Computed values

DFT-PBEsol predicts that the VNi2Zn (110) surface in P4/mmm, #123 (3.6 Å thick) has a near-Fermi-level density of states (DOS, window half-width ≈ 0.2 eV) of 1.117 states/eV per atom.